First-principles data

Q: What does r2SCAN give for MgCu4P2 [P42/mnm]?
A: The volumetric mass density is 5.98 g/cm3, the decomposition energy (negative if stable) is 10 meV/atom, the atomization energy per atom is 3.70 eV/atom and the electronic DOS g(EF) is 0.14 per eV per atom.

Task: estimate the r2SCAN result for Mn2FeB4 [Immm].
Answer: volume 8.2 A^3/atom

Q: What does PBEsol, quasi-harmonic to first order give for TiCoB [Cmcm]?
A: The average linear thermal expansion coefficient at 300 K (PBEsol) is 6.4 10⁻⁶/K, the average linear thermal expansion coefficient from 300 to 1000 K calculated with PBEsol is 7.5 10⁻⁶/K, the thermodynamic Gruneisen parameter γth from PBEsol at T = 300 K is 1.29 and the PBEsol temperature derivative of pressure at constant volume at 300 K is 4.09 MPa/K.

Task: estimate the r²SCAN+U result for Zn2Ni2PdPtO8 [P2221].
Answer: net spin moment 0.00 Bohr magnetons per atom